Compound & Symmetry & Functional & Mean atomic volume [Å³ per atom] \\
\hline
ThCoBN & P4/nmm & r²SCAN & 12.4 \\
InGaSe2S & Cc & r²SCAN & 26.6 \\
Cd2 Na3 Pb2 Tb1 & Fmm2, #42 & r²SCAN & 26.0 \\
Ca2 Sr1 & I4/mmm, #139 & r²SCAN & 47.4 \\
Cl1 Ge1 Sb1 Te2 & R3m, #160 & r2SCAN+rVV10 & 30.0 \\
Br1 Cl3 & R$\bar{3}$, #148 & r2SCAN+rVV10 & 28.6 \\
In1 N1 Sc1 Zr1 & P$\bar{6}$m2, #187 & r²SCAN & 17.3 \\
Al1 Ir1 Li1 Zn1 & F$\bar{4}$3m, #216 & GGA-PBE & 13.8 \\